Task: estimate the RPBE on rescaled rev-vdW-DF2 geometries result for stepped Rh(211) with one Rh atom at a depth of 0.7 Å replaced by Zn (remark: the same calculation in rev-vdW-DF2 missed its lab check on pure metals).
Answer: Zn-for-Rh substitution energy vs. solid zinc and rhodium -1.06 eV and E_seg (vs. equivalent site 4.5 Å deep, negative when this site is preferred) -0.71 eV

Q: What does r2SCAN+rVV10 on rescaled rev-vdW-DF2 geometries give for Rh in place of one Si atom 2.5 Å below the Si-terminated tetragonal MoSi2(112) surface (remark: the same calculation in rev-vdW-DF2 missed its lab check on pure metals)?
A: The Rh-for-Si substitution energy vs. solid rhodium and silicon is 1.72 eV and the E_seg (vs. equivalent site 4.4 Å deep, negative when this site is preferred) is -0.88 eV.